Q: What does rVV10 give for RbTaOIBr3 [P1]?
A: The V/N is 29.9 Å³/atom.

Q: What does DFT-PBEsol give for RbCaCO3F [P-6m2] (remark: doubtful)?
A: The hole conductivity effective mass (directional harmonic mean) is 1.505 m_e.

Q: What does DFT (r2SCAN) give for Sn5GeSiC3 [Cm]?
A: The V/N is 20.2 Å³/atom.

Task: estimate the r²SCAN+D3(BJ)-ATM+SOC result for Cu2SnCl6 [R3] (+3% biaxial strain in the (0001) plane, other dimensions held).
Answer: strain energy 8.054 meV/atom and average in-plane stress (σxx + σyy)/2 (tensile > 0) 1.733 GPa

Q: What does DFT (r2SCAN) give for B3P2N [P3m1]?
A: The V/N is 9.8 Å³/atom.

Q: What does DFT-PBEsol give for InGa3As2Sb2 [Amm2] (remark: without LO-TO splitting)?
A: The maximum zone-center phonon frequency (no LO-TO splitting) is 228 cm^-1.

Q: What does DFT-PBEsol give for MgTiF6 [Fm-3m] (remark: doubtful)?
A: The hole conductivity effective mass (directional harmonic mean) is 3.091 m_e.

Task: estimate the DFT (r2SCAN) result for GaAl5N6 [P3m1] (-3% uniaxial strain along [0001]).
Answer: strain energy 13.55 meV/atom and uniaxial normal stress (compression negative) -13.41 GPa